Crystal & Space group & System & Functional & Result \\
\hline
Mo2CoAl9 & P1 & neutral Al vacancy (site 2 of 5), 36-atom cell & GGA-PBEsol & density of states within about 0.4 eV of the Fermi level 0.536 states/eV per atom \\
monoclinic Sc$_3$RuCoAl$_2$Ga$_2$ & Pm, #6 & - & GGA-PBEsol & density of states within about 0.4 eV of the Fermi level 0.564 states/eV per atom; energy of mixing from Sc3RuCoGa4 and Sc3RuCoAl4 in the P-6 structure -25.62 meV/atom \\